Calculated properties

With PBEsol+DMFT, we obtain for CuCo$_3$Se$_4$S$_4$ [C2/m] a largest local d moment surviving at long times in the paramagnet of 0.160 Bohr magnetons, a largest instantaneous d-electron local moment of 1.359 Bohr magnetons and an effective mass enhancement of 1.168.
With PBEsol+DMFT, we obtain for AgTiHfMg [P4mm] a largest local d moment surviving at long times in the paramagnet of 0.143 Bohr magnetons, a largest instantaneous d-electron local moment of 1.685 Bohr magnetons and an effective mass enhancement of 1.114.
With PBEsol+DMFT, we obtain for Ga$_4$ZnMnO$_8$ [F$\bar{4}$3m] ((111) biaxial strain, ε = +2%) a largest local d moment surviving at long times in the paramagnet of 4.840 Bohr magnetons and a largest instantaneous d-electron local moment of 4.856 Bohr magnetons.
With PBEsol+DMFT, we obtain for CoRh$_8$ [I4/mmm] (at a pressure of 6 GPa) a largest local d moment surviving at long times in the paramagnet of 0.663 Bohr magnetons, a largest instantaneous d-electron local moment of 1.667 Bohr magnetons and an effective mass enhancement of 1.354.
With PBEsol+DMFT, we obtain for MoTa$_7$ [I4/mmm] a largest local d moment surviving at long times in the paramagnet of 0.087 Bohr magnetons, a largest instantaneous d-electron local moment of 1.740 Bohr magnetons and an effective mass enhancement of 1.012.
Calculations on Al$_2$PtRu$_2$IrMn$_2$ [P$\bar{4}$m2] (with the lattice vectors of Mn$_2$IrCo$_2$PtAl$_2$) with PBEsol+DMFT yield a largest local d moment surviving at long times in the paramagnet of 3.406 Bohr magnetons and a largest instantaneous d-electron local moment of 3.606 Bohr magnetons.
Calculations on Al$_5$W$_2$Ti [P4/mmm] (+1% uniaxial deformation along [110]) with PBEsol+DMFT yield a largest local d moment surviving at long times in the paramagnet of 0.158 Bohr magnetons, a largest instantaneous d-electron local moment of 1.579 Bohr magnetons and an effective mass enhancement of 1.057.
With PBEsol+DMFT, we obtain for Cu$_3$CaO$_4$ [Cmmm] (-1% uniaxial deformation along [010]) a largest local d moment surviving at long times in the paramagnet of 0.472 Bohr magnetons, a largest instantaneous d-electron local moment of 0.911 Bohr magnetons and an effective mass enhancement of 3.629.
With PBEsol+DMFT, we obtain for Cr$_2$VHfN$_2$ [Amm2] a largest local d moment surviving at long times in the paramagnet of 0.776 Bohr magnetons, a largest instantaneous d-electron local moment of 2.117 Bohr magnetons and an effective mass enhancement of 1.715.
With PBEsol+DMFT, we obtain for V$_2$S$_5$ [P2$_1$/m] a largest local d moment surviving at long times in the paramagnet of 0.095 Bohr magnetons, a largest instantaneous d-electron local moment of 1.753 Bohr magnetons and an effective mass enhancement of 1.161.
Calculations on MnGeO2 [Cmc21] (-1% biaxial strain in the (010) plane) with PBEsol+DMFT yield a largest local d moment surviving at long times in the paramagnet of 4.764 Bohr magnetons and a largest instantaneous d-electron local moment of 4.789 Bohr magnetons.
With PBEsol+DMFT, we obtain for TiCo4Al3 [I4/mmm] a largest local d moment surviving at long times in the paramagnet of 0.238 Bohr magnetons, a largest instantaneous d-electron local moment of 1.581 Bohr magnetons and an effective mass enhancement of 1.477.
Calculations on ZrMnPt2 [Pmmm] with PBEsol+DMFT (remark: not the ground state) yield a largest local d moment surviving at long times in the paramagnet of 2.992 Bohr magnetons and a largest instantaneous d-electron local moment of 3.285 Bohr magnetons.
With PBEsol+DMFT, we obtain for NiPd$_6$Co$_2$ [Fmmm] ((001) biaxial strain, ε = -0.75%) a largest local d moment surviving at long times in the paramagnet of 1.895 Bohr magnetons and a largest instantaneous d-electron local moment of 2.007 Bohr magnetons.
With PBEsol+DMFT, we obtain for Na2Li2RhO4 [C2/m] a largest local d moment surviving at long times in the paramagnet of 0.773 Bohr magnetons and a largest instantaneous d-electron local moment of 1.400 Bohr magnetons.
Calculations on Sn$_4$Mn$_4$YSm$_2$ [Immm] with PBEsol+DMFT yield a largest local d moment surviving at long times in the paramagnet of 3.443 Bohr magnetons and a largest instantaneous d-electron local moment of 3.602 Bohr magnetons.
With PBEsol+DMFT, we obtain for Zr2FeRh [P4/mmm] a largest local d moment surviving at long times in the paramagnet of 0.731 Bohr magnetons, a largest instantaneous d-electron local moment of 1.832 Bohr magnetons and an effective mass enhancement of 1.708.
With PBEsol+DMFT, we obtain for Fe$_5$Ge$_2$ [Ibam] ((001) biaxial strain, ε = +1%) a largest local d moment surviving at long times in the paramagnet of 2.014 Bohr magnetons and a largest instantaneous d-electron local moment of 2.423 Bohr magnetons.
With PBEsol+DMFT, we obtain for Ir$_4$MnNd$_2$As$_3$ [P$\bar{4}$m2] a largest local d moment surviving at long times in the paramagnet of 2.982 Bohr magnetons and a largest instantaneous d-electron local moment of 3.268 Bohr magnetons.
With PBEsol+DMFT, we obtain for Zr6NiGa2 [P-62m] a largest local d moment surviving at long times in the paramagnet of 0.014 Bohr magnetons, a largest instantaneous d-electron local moment of 1.067 Bohr magnetons and an effective mass enhancement of 1.012.
With PBEsol+DMFT, we obtain for GaNi$_2$Fe [I4/mmm] (with the lattice vectors of FePt$_2$Ga) a largest local d moment surviving at long times in the paramagnet of 2.647 Bohr magnetons and a largest instantaneous d-electron local moment of 2.816 Bohr magnetons.
With PBEsol+DMFT, we obtain for VNa$_2$S$_2$F [C2/m] (under +3.38% shear between [010] and [100]) a largest local d moment surviving at long times in the paramagnet of 1.701 Bohr magnetons, a largest instantaneous d-electron local moment of 2.294 Bohr magnetons and an effective mass enhancement of 3.170.
Calculations on Sn$_2$CoAg$_5$ [R3m] with PBEsol+DMFT yield a largest local d moment surviving at long times in the paramagnet of 0.683 Bohr magnetons, a largest instantaneous d-electron local moment of 1.488 Bohr magnetons and an effective mass enhancement of 1.722.
With PBEsol+DMFT, we obtain for GaNi$_2$Mg [Fm$\bar{3}$m] a largest local d moment surviving at long times in the paramagnet of 0.082 Bohr magnetons, a largest instantaneous d-electron local moment of 0.926 Bohr magnetons and an effective mass enhancement of 1.294.
With PBEsol+DMFT, we obtain for CuMnY$_2$Si$_4$ [Amm2] (with the lattice vectors of La$_2$MnCuSi$_4$) a largest local d moment surviving at long times in the paramagnet of 1.679 Bohr magnetons, a largest instantaneous d-electron local moment of 2.396 Bohr magnetons and an effective mass enhancement of 2.476.
With PBEsol+DMFT, we obtain for Ni$_7$CoSi$_2$ [I4/mmm] (remark: not the ground state) a largest local d moment surviving at long times in the paramagnet of 1.450 Bohr magnetons, a largest instantaneous d-electron local moment of 1.810 Bohr magnetons and an effective mass enhancement of 3.020.
Calculations on Mn7CuN2 [P4/mmm] with PBEsol+DMFT yield a largest local d moment surviving at long times in the paramagnet of 2.926 Bohr magnetons and a largest instantaneous d-electron local moment of 3.238 Bohr magnetons.
Calculations on TiAl3-type Pt$_3$V ((100) biaxial strain, ε$_∥$ = +1.5%, ε$_⊥$ = 0) with PBEsol+DMFT yield a largest local d moment surviving at long times in the paramagnet of 0.728 Bohr magnetons, a largest instantaneous d-electron local moment of 2.010 Bohr magnetons and an effective mass enhancement of 1.455.
With PBEsol+DMFT, we obtain for TiScP$_2$ [R$\bar{3}$m] a largest local d moment surviving at long times in the paramagnet of 0.151 Bohr magnetons, a largest instantaneous d-electron local moment of 1.577 Bohr magnetons and an effective mass enhancement of 1.136.
With PBEsol+DMFT, we obtain for Co4Cu5Ni [P2/m] (-0.8% uniaxial strain along [100]) a largest local d moment surviving at long times in the paramagnet of 1.258 Bohr magnetons, a largest instantaneous d-electron local moment of 1.709 Bohr magnetons and an effective mass enhancement of 3.777.
With PBEsol+DMFT, we obtain for IrCr$_5$ [P4/mmm] ((100) biaxial strain, ε = -2%) a largest local d moment surviving at long times in the paramagnet of 0.831 Bohr magnetons, a largest instantaneous d-electron local moment of 2.221 Bohr magnetons and an effective mass enhancement of 1.559.
With PBEsol+DMFT, we obtain for Co$_2$Fe$_3$ [P$\bar{3}$m1] a largest local d moment surviving at long times in the paramagnet of 2.352 Bohr magnetons and a largest instantaneous d-electron local moment of 2.638 Bohr magnetons.